Calculated properties

Compound	Symmetry	Method	Remark	Result
trigonal Ca$_{2}$YbO$_{3}$	P-3m1	DFT-r2SCAN	without scattering by electrons	lattice thermal conductivity along a at 300 K by the Boltzmann equation in r2SCAN 11.87 W/(m K); lattice thermal conductivity along b at 300 K by the Boltzmann equation in r2SCAN 11.87 W/(m K); lattice thermal conductivity along c at 300 K by the Boltzmann equation in r2SCAN 5.06 W/(m K); mean lattice thermal conductivity with one isotope of each element at 300 K by the Boltzmann equation in r2SCAN 9.86 W/(m K); lattice thermal conductivity in its best direction at 300 K by the Boltzmann equation in r2SCAN 11.87 W/(m K)
rhombohedral KMn$_{4}$Se$_{8}$	R-3m	DFT-r2SCAN	without scattering by electrons or spins; metallic, and in good metals electrons carry most of the heat; the lattice part leaves out scattering by electrons, so may be too high	lattice thermal conductivity along a at 300 K by the Boltzmann equation in r2SCAN 2.71 W/(m K); lattice thermal conductivity along b at 300 K by the Boltzmann equation in r2SCAN 2.71 W/(m K); lattice thermal conductivity along c at 300 K by the Boltzmann equation in r2SCAN 0.22 W/(m K); mean lattice thermal conductivity with one isotope of each element at 300 K by the Boltzmann equation in r2SCAN 1.89 W/(m K); lattice thermal conductivity in its best direction at 300 K by the Boltzmann equation in r2SCAN 2.71 W/(m K)
tetragonal Cd$_{3}$ZnTe$_{4}$	I-42m	r²SCAN+rVV10	-	lattice thermal conductivity along a at 300 K by the Boltzmann equation in r2SCAN 4.40 W/(m K); lattice thermal conductivity along b at 300 K by the Boltzmann equation in r2SCAN 4.40 W/(m K); lattice thermal conductivity along c at 300 K by the Boltzmann equation in r2SCAN 3.93 W/(m K); free path beyond which half of the heat is carried at 300 K by the Boltzmann equation in r2SCAN 128.1 nm; mean lattice thermal conductivity with one isotope of each element at 300 K by the Boltzmann equation in r2SCAN 4.29 W/(m K); share of the heat-carrying phonons' scattering that is by four-phonon collisions at 300 K by the Boltzmann equation in r2SCAN 26.2 %
monoclinic Cs$_{2}$Ti$_{2}$O$_{5}$ (cesium dititanate)	C2/m	DFT-r2SCAN	-	lattice thermal conductivity along a at 300 K by the Boltzmann equation in r2SCAN 2.80 W/(m K); lattice thermal conductivity along b at 300 K by the Boltzmann equation in r2SCAN 3.44 W/(m K); lattice thermal conductivity along c at 300 K by the Boltzmann equation in r2SCAN 1.44 W/(m K); free path beyond which half of the heat is carried at 300 K by the Boltzmann equation in r2SCAN 5.0 nm; mean lattice thermal conductivity with one isotope of each element at 300 K by the Boltzmann equation in r2SCAN 2.53 W/(m K); share of the heat-carrying phonons' scattering that is by four-phonon collisions at 300 K by the Boltzmann equation in r2SCAN 13.0 %
NaTa3O8	Ibam	DFT-r2SCAN	-	lattice thermal conductivity along a at 300 K by the Boltzmann equation in r2SCAN 4.04 W/(m K); lattice thermal conductivity along b at 300 K by the Boltzmann equation in r2SCAN 2.99 W/(m K); lattice thermal conductivity along c at 300 K by the Boltzmann equation in r2SCAN 2.44 W/(m K); free path beyond which half of the heat is carried at 300 K by the Boltzmann equation in r2SCAN 8.0 nm; mean lattice thermal conductivity with one isotope of each element at 300 K by the Boltzmann equation in r2SCAN 3.16 W/(m K); share of the heat-carrying phonons' scattering that is by four-phonon collisions at 300 K by the Boltzmann equation in r2SCAN 12.9 %
rhombohedral Mn$_{3}$TeO$_{6}$ (manganese orthotellurate)	R-3	DFT-r2SCAN	without scattering by spins	lattice thermal conductivity along a at 300 K by the Boltzmann equation in r2SCAN 3.56 W/(m K); lattice thermal conductivity along b at 300 K by the Boltzmann equation in r2SCAN 3.56 W/(m K); lattice thermal conductivity along c at 300 K by the Boltzmann equation in r2SCAN 2.97 W/(m K); mean lattice thermal conductivity with one isotope of each element at 300 K by the Boltzmann equation in r2SCAN 3.37 W/(m K); lattice thermal conductivity in its best direction at 300 K by the Boltzmann equation in r2SCAN 3.56 W/(m K)
rhombohedral AlSiAs	R3m	DFT-r2SCAN	-	lattice thermal conductivity along a at 300 K by the Boltzmann equation in r2SCAN 69.49 W/(m K); lattice thermal conductivity along b at 300 K by the Boltzmann equation in r2SCAN 69.49 W/(m K); lattice thermal conductivity along c at 300 K by the Boltzmann equation in r2SCAN 42.70 W/(m K); free path beyond which half of the heat is carried at 300 K by the Boltzmann equation in r2SCAN 321.4 nm; mean lattice thermal conductivity with one isotope of each element at 300 K by the Boltzmann equation in r2SCAN 61.14 W/(m K); share of the heat-carrying phonons' scattering that is by four-phonon collisions at 300 K by the Boltzmann equation in r2SCAN 10.2 %
rhombohedral In$_{3}$CrO$_{6}$	R-3	DFT-r2SCAN	without scattering by spins	lattice thermal conductivity along a at 300 K by the Boltzmann equation in r2SCAN 14.44 W/(m K); lattice thermal conductivity along b at 300 K by the Boltzmann equation in r2SCAN 14.44 W/(m K); lattice thermal conductivity along c at 300 K by the Boltzmann equation in r2SCAN 12.19 W/(m K); mean lattice thermal conductivity with one isotope of each element at 300 K by the Boltzmann equation in r2SCAN 13.71 W/(m K); lattice thermal conductivity in its best direction at 300 K by the Boltzmann equation in r2SCAN 14.44 W/(m K)
Mg4Te3Se	P-4m2	r²SCAN+rVV10	-	lattice thermal conductivity along a at 300 K by the Boltzmann equation in r2SCAN 10.79 W/(m K); lattice thermal conductivity along b at 300 K by the Boltzmann equation in r2SCAN 10.79 W/(m K); lattice thermal conductivity along c at 300 K by the Boltzmann equation in r2SCAN 8.70 W/(m K); free path beyond which half of the heat is carried at 300 K by the Boltzmann equation in r2SCAN 94.7 nm; mean lattice thermal conductivity with one isotope of each element at 300 K by the Boltzmann equation in r2SCAN 10.57 W/(m K); share of the heat-carrying phonons' scattering that is by four-phonon collisions at 300 K by the Boltzmann equation in r2SCAN 16.0 %
tetragonal ZnBeO$_{2}$	I-42d	DFT-r2SCAN	-	lattice thermal conductivity along a at 300 K by the Boltzmann equation in r2SCAN 28.22 W/(m K); lattice thermal conductivity along b at 300 K by the Boltzmann equation in r2SCAN 28.22 W/(m K); lattice thermal conductivity along c at 300 K by the Boltzmann equation in r2SCAN 23.48 W/(m K); free path beyond which half of the heat is carried at 300 K by the Boltzmann equation in r2SCAN 155.8 nm; mean lattice thermal conductivity with one isotope of each element at 300 K by the Boltzmann equation in r2SCAN 28.20 W/(m K); share of the heat-carrying phonons' scattering that is by four-phonon collisions at 300 K by the Boltzmann equation in r2SCAN 4.2 %
BaPo	Fm-3m	DFT-r2SCAN	-	lattice thermal conductivity along a at 300 K by the Boltzmann equation in r2SCAN 5.59 W/(m K); lattice thermal conductivity along b at 300 K by the Boltzmann equation in r2SCAN 5.59 W/(m K); lattice thermal conductivity along c at 300 K by the Boltzmann equation in r2SCAN 5.59 W/(m K); free path beyond which half of the heat is carried at 300 K by the Boltzmann equation in r2SCAN 31.2 nm; mean lattice thermal conductivity with one isotope of each element at 300 K by the Boltzmann equation in r2SCAN 5.60 W/(m K); share of the heat-carrying phonons' scattering that is by four-phonon collisions at 300 K by the Boltzmann equation in r2SCAN 18.7 %
monoclinic CaGe$_{4}$O$_{9}$	C2	DFT-r2SCAN	-	lattice thermal conductivity along a at 300 K by the Boltzmann equation in r2SCAN 4.16 W/(m K); lattice thermal conductivity along b at 300 K by the Boltzmann equation in r2SCAN 3.13 W/(m K); lattice thermal conductivity along c at 300 K by the Boltzmann equation in r2SCAN 7.72 W/(m K); free path beyond which half of the heat is carried at 300 K by the Boltzmann equation in r2SCAN 24.6 nm; mean lattice thermal conductivity with one isotope of each element at 300 K by the Boltzmann equation in r2SCAN 4.80 W/(m K); share of the heat-carrying phonons' scattering that is by four-phonon collisions at 300 K by the Boltzmann equation in r2SCAN 5.3 %
tetragonal CuIn$_{3}$Sb$_{2}$Te$_{2}$	P-4m2	DFT-r2SCAN	without scattering by electrons	lattice thermal conductivity along a at 300 K by the Boltzmann equation in r2SCAN 7.43 W/(m K); lattice thermal conductivity along b at 300 K by the Boltzmann equation in r2SCAN 7.43 W/(m K); lattice thermal conductivity along c at 300 K by the Boltzmann equation in r2SCAN 5.64 W/(m K); mean lattice thermal conductivity with one isotope of each element at 300 K by the Boltzmann equation in r2SCAN 6.88 W/(m K); lattice thermal conductivity in its best direction at 300 K by the Boltzmann equation in r2SCAN 7.43 W/(m K)
Zn4Se3S	R3m	DFT-r2SCAN	-	lattice thermal conductivity along a at 300 K by the Boltzmann equation in r2SCAN 15.89 W/(m K); lattice thermal conductivity along b at 300 K by the Boltzmann equation in r2SCAN 15.89 W/(m K); lattice thermal conductivity along c at 300 K by the Boltzmann equation in r2SCAN 14.27 W/(m K); free path beyond which half of the heat is carried at 300 K by the Boltzmann equation in r2SCAN 212.0 nm; mean lattice thermal conductivity with one isotope of each element at 300 K by the Boltzmann equation in r2SCAN 16.02 W/(m K); share of the heat-carrying phonons' scattering that is by four-phonon collisions at 300 K by the Boltzmann equation in r2SCAN 15.0 %
orthorhombic TiSn$_{7}$O$_{16}$	Immm	DFT-r2SCAN	-	lattice thermal conductivity along a at 300 K by the Boltzmann equation in r2SCAN 23.98 W/(m K); lattice thermal conductivity along b at 300 K by the Boltzmann equation in r2SCAN 21.74 W/(m K); lattice thermal conductivity along c at 300 K by the Boltzmann equation in r2SCAN 24.69 W/(m K); free path beyond which half of the heat is carried at 300 K by the Boltzmann equation in r2SCAN 75.0 nm; mean lattice thermal conductivity with one isotope of each element at 300 K by the Boltzmann equation in r2SCAN 24.18 W/(m K); share of the heat-carrying phonons' scattering that is by four-phonon collisions at 300 K by the Boltzmann equation in r2SCAN 4.0 %
monoclinic Cu$_{2}$ZnSiTe$_{3}$S	Cm	DFT-r2SCAN	-	lattice thermal conductivity along a at 300 K by the Boltzmann equation in r2SCAN 6.05 W/(m K); lattice thermal conductivity along b at 300 K by the Boltzmann equation in r2SCAN 6.40 W/(m K); lattice thermal conductivity along c at 300 K by the Boltzmann equation in r2SCAN 5.91 W/(m K); free path beyond which half of the heat is carried at 300 K by the Boltzmann equation in r2SCAN 116.3 nm; mean lattice thermal conductivity with one isotope of each element at 300 K by the Boltzmann equation in r2SCAN 6.14 W/(m K); share of the heat-carrying phonons' scattering that is by four-phonon collisions at 300 K by the Boltzmann equation in r2SCAN 11.6 %
MgO2	Pa-3	DFT-r2SCAN	-	lattice thermal conductivity along a at 300 K by the Boltzmann equation in r2SCAN 39.42 W/(m K); lattice thermal conductivity along b at 300 K by the Boltzmann equation in r2SCAN 39.42 W/(m K); lattice thermal conductivity along c at 300 K by the Boltzmann equation in r2SCAN 39.42 W/(m K); free path beyond which half of the heat is carried at 300 K by the Boltzmann equation in r2SCAN 34.8 nm; mean lattice thermal conductivity with one isotope of each element at 300 K by the Boltzmann equation in r2SCAN 41.96 W/(m K); share of the heat-carrying phonons' scattering that is by four-phonon collisions at 300 K by the Boltzmann equation in r2SCAN 7.2 %
OsGe	P213	DFT-r2SCAN	-	lattice thermal conductivity along a at 300 K by the Boltzmann equation in r2SCAN 9.07 W/(m K); lattice thermal conductivity along b at 300 K by the Boltzmann equation in r2SCAN 9.07 W/(m K); lattice thermal conductivity along c at 300 K by the Boltzmann equation in r2SCAN 9.07 W/(m K); free path beyond which half of the heat is carried at 300 K by the Boltzmann equation in r2SCAN 43.8 nm; mean lattice thermal conductivity with one isotope of each element at 300 K by the Boltzmann equation in r2SCAN 9.22 W/(m K); share of the heat-carrying phonons' scattering that is by four-phonon collisions at 300 K by the Boltzmann equation in r2SCAN 5.0 %
orthorhombic Cd$_{4}$Ge$_{2}$O$_{7}$(O$_{3}$)	Imm2	DFT-r2SCAN	-	lattice thermal conductivity along a at 300 K by the Boltzmann equation in r2SCAN 1.04 W/(m K); lattice thermal conductivity along b at 300 K by the Boltzmann equation in r2SCAN 1.03 W/(m K); lattice thermal conductivity along c at 300 K by the Boltzmann equation in r2SCAN 1.22 W/(m K); free path beyond which half of the heat is carried at 300 K by the Boltzmann equation in r2SCAN 20.9 nm; mean lattice thermal conductivity with one isotope of each element at 300 K by the Boltzmann equation in r2SCAN 1.10 W/(m K); share of the heat-carrying phonons' scattering that is by four-phonon collisions at 300 K by the Boltzmann equation in r2SCAN 35.8 %
cubic La$_{3}$Au$_{3}$Bi$_{4}$	I-43d	DFT-r2SCAN	-	lattice thermal conductivity along a at 300 K by the Boltzmann equation in r2SCAN 1.32 W/(m K); lattice thermal conductivity along b at 300 K by the Boltzmann equation in r2SCAN 1.32 W/(m K); lattice thermal conductivity along c at 300 K by the Boltzmann equation in r2SCAN 1.32 W/(m K); free path beyond which half of the heat is carried at 300 K by the Boltzmann equation in r2SCAN 54.1 nm; mean lattice thermal conductivity with one isotope of each element at 300 K by the Boltzmann equation in r2SCAN 1.32 W/(m K); share of the heat-carrying phonons' scattering that is by four-phonon collisions at 300 K by the Boltzmann equation in r2SCAN 4.6 %
CdZnSi2P4	I-4	DFT-r2SCAN	-	lattice thermal conductivity along a at 300 K by the Boltzmann equation in r2SCAN 15.75 W/(m K); lattice thermal conductivity along b at 300 K by the Boltzmann equation in r2SCAN 15.75 W/(m K); lattice thermal conductivity along c at 300 K by the Boltzmann equation in r2SCAN 14.81 W/(m K); free path beyond which half of the heat is carried at 300 K by the Boltzmann equation in r2SCAN 415.5 nm; mean lattice thermal conductivity with one isotope of each element at 300 K by the Boltzmann equation in r2SCAN 15.96 W/(m K); share of the heat-carrying phonons' scattering that is by four-phonon collisions in r2SCAN at 300 K 6.9 %
monoclinic Cs$_{3}$Bi$_{7}$Se$_{12}$	Cm	DFT-r2SCAN	-	lattice thermal conductivity along a at 300 K by the Boltzmann equation in r2SCAN 0.44 W/(m K); lattice thermal conductivity along b at 300 K by the Boltzmann equation in r2SCAN 0.90 W/(m K); lattice thermal conductivity along c at 300 K by the Boltzmann equation in r2SCAN 0.39 W/(m K); free path beyond which half of the heat is carried at 300 K by the Boltzmann equation in r2SCAN 17.4 nm; mean lattice thermal conductivity with one isotope of each element at 300 K by the Boltzmann equation in r2SCAN 0.61 W/(m K); share of the heat-carrying phonons' scattering that is by four-phonon collisions at 300 K by the Boltzmann equation in r2SCAN 11.7 %
TlGaO2	Ima2	DFT-r2SCAN	-	lattice thermal conductivity along a at 300 K by the Boltzmann equation in r2SCAN 1.62 W/(m K); lattice thermal conductivity along b at 300 K by the Boltzmann equation in r2SCAN 1.66 W/(m K); lattice thermal conductivity along c at 300 K by the Boltzmann equation in r2SCAN 1.71 W/(m K); free path beyond which half of the heat is carried at 300 K by the Boltzmann equation in r2SCAN 2.6 nm; mean lattice thermal conductivity with one isotope of each element at 300 K by the Boltzmann equation in r2SCAN 1.67 W/(m K); share of the heat-carrying phonons' scattering that is by four-phonon collisions at 300 K by the Boltzmann equation in r2SCAN 23.5 %
tetragonal Ba$_{2}$SrB$_{18}$	P4/mmm	DFT-r2SCAN	without scattering by electrons	lattice thermal conductivity along a at 300 K by the Boltzmann equation in r2SCAN 43.29 W/(m K); lattice thermal conductivity along b at 300 K by the Boltzmann equation in r2SCAN 43.29 W/(m K); lattice thermal conductivity along c at 300 K by the Boltzmann equation in r2SCAN 31.01 W/(m K); mean lattice thermal conductivity with one isotope of each element at 300 K by the Boltzmann equation in r2SCAN 44.74 W/(m K); lattice thermal conductivity in its best direction at 300 K by the Boltzmann equation in r2SCAN 43.29 W/(m K)